{"formula": "HfO2", "sg": "Pca21", "case": "F on O's site next to Sr on Hf's site, charge 0, spin 1/2, on the O site with 3 Hf at a mean 2.10 Å, about C1 symmetry, nucleus: Hf with 7 O at 2.03 to 2.27 Å, 3.99 Å from the atom with the most spin", "xc": "DD-PBE0 on HSE06 geometries", "remark": "this charge is never the stable one; the electron may be partly the host's own; the isotropic part lacks core polarization", "isotropic hyperfine coupling constant of ¹⁷⁷Hf [MHz]": 18.0, "¹⁷⁷Hf dipolar HFC A_dip (A∥ = A_iso + 2A_dip) [MHz]": 4.93}